{"compound": "CuHgCo2S4", "space_group": "No. 10", "method": "RPA@r2SCAN", "alloy formation enthalpy from the R-3m parent compounds HgCoS2 and CuCoS2 [meV atom⁻¹]": 27.50}